Formula  Symmetry  Method  Minimum optical phonon frequency ω_min at the Γ point (imaginary modes negative) [cm^-1]
NiZn2Ga  P6_3/mmc  PET-OMat-S (machine-learned potential)  71.12
Ti5In3  Cmmm  PET-OMAD-S (machine-learned potential)  93.95
MgCo2O3  C2/m  PET-OMat-S (machine-learned potential)  176.9
2H-AgGaO2  -  GGA-PBEsol  39.63